Simulation summary

With r²SCAN+rVV10, we obtain for a chlorine dopant on a selenium site (site 2 of 3) in ZrPt₂S₃Se₃ [P3m1] (substituted fraction x = 1/12) a substitution energy E_sub of 0.6 eV. Calculations on a (11-20)-oriented surface of Sc₂SbSe [P-6m2] (5.9 Å thick film) with DFT (PBEsol) yield a theoretical band-gap energy of 0.0 eV.